Zn9Hg9P2S16 (No. 8) (pair in the close arrangement) was studied in PBEsol (remark: doubtful: the reference from which the result counts may be unsound), where its pair interaction energy (negative = attractive) equals 0.251 eV.